{"compound": "TaMo3Se8", "space_group": "Imm2", "system": "+1% (010) biaxial strain", "method": "DFT-PBE", "remark": "doubtful", "DOS near EF (about ±0.4 eV) [states/eV per atom]": 0.261}
{"compound": "Sb3B5N8", "space_group": "P3m1", "method": "r2SCAN+D3(BJ)-ATM+SOC", "DOS near EF (about ±0.4 eV) [states/eV per atom]": 0.082}
{"compound": "AlAs (aluminium arsenide)", "space_group": "Cmcm", "method": "r2SCAN+D3(BJ)", "DOS near EF (about ±0.4 eV) [states/eV per atom]": 0.305}
{"compound": "Hf2Pt3Se10", "space_group": "P-3m1", "method": "PBE+D3(BJ)", "DOS near EF (about ±0.4 eV) [states/eV per atom]": 0.177}
{"compound": "Fe5Si3", "space_group": "P6_3/mcm", "system": "-3.6% (0001) biaxial strain", "method": "DFT-PBEsol", "DOS near EF (about ±0.4 eV) [states/eV per atom]": 0.900, "spin polarization around the Fermi energy [%]": -20.03, "highest spin magnetic moment among all atomic sites [μ_B]": 1.497, "energy relative to the unstrained structure [meV atom⁻¹]": 42.40, "mean in-plane stress (negative in compression) [GPa]": -16.87, "observed": "unstrained Fe5Si3 (D8_8 (Mn5Si3 type), P63/mcm): ordered moment 1.55 μB (for Fe, 0 K, 6g site)"}
{"compound": "Ti3VO8", "space_group": "C222", "system": "uniaxially strained by -3% along [100]", "method": "DFT-r2SCAN", "remark": "doubtful", "DOS near EF (about ±0.4 eV) [states/eV per atom]": 0.148, "spin polarization around the Fermi energy [%]": 95.41}
{"compound": "SnIn", "space_group": "Fd-3m", "method": "DFT-PBE", "remark": "doubtful: the k-mesh, or the interpolation on it, may be too coarse", "DOS near EF (about ±0.4 eV) [states/eV per atom]": 0.466}
{"compound": "W3ZrSe8", "space_group": "Pmm2", "system": "uniaxially strained by +1% along [001]", "method": "r2SCAN+rVV10", "DOS near EF (about ±0.4 eV) [states/eV per atom]": 0.260}